| Formula | Case | Theory | Remark | Quadrupole coupling eQVzz/h of ¹⁷O [MHz] | Net spin on the atom (in its Voronoi cell) [electrons] |
|---|---|---|---|---|---|
| baddeleyite-type HfO2 | substitutional ruthenium impurity at the hafnium site (Ru_Hf), charge 0, spin 1, about C1 symmetry, nucleus: O with 1 Ru at 1.95 Å and 2 Hf at 2.07 to 2.09 Å, 1.95 Å from the atom with the most spin | r2SCAN on HSE06 geometries | - | -4.65 | 0.042 |
| α-quartz SiO2 | hydrogen in an interstitial position neighboring an oxygen vacancy defect (H_i–Vac_O), charge 0, spin 1/2, about C1 symmetry, nucleus: O with 2 Si at 1.62 to 1.64 Å, 1.64 Å from the atom with the most spin | r2SCAN on HSE06 geometries | this charge is never the stable one | -4.49 | 0.071 |